At the DFT (r2SCAN) level, gold substituting for aluminum (Au(Al)) in Al7BN8 (Cm) (alloy with ordered site occupancy, 4b crystallographic site with 4 adjacent nitrogen atoms, 1.90 Å away on average) shows a distance between Au and its nearest neighbor N in the -1 charge state of 2.10 Å, a distance of the Au atom from the lattice site, charge -1 of 0.44 Å, a distance between Au and its nearest neighbor N in the -2 charge state of 2.11 Å and a distance of the Au atom from the lattice site, charge -2 of 0.54 Å.